Computed values

When a Sc atom occupying a Ge lattice site in rutile germanium dioxide (charge 0, spin 1/2, about Cs symmetry, nucleus: Ge with 6 O at 1.83 to 1.97 Å, 1.97 Å from the atom with the most spin) is calculated with r²SCAN on HSE06 geometries, the quadrupole coupling eQVzz/h of ⁷³Ge is 13.5 MHz and the net spin on the atom (in its Voronoi cell) is -0.007 electrons.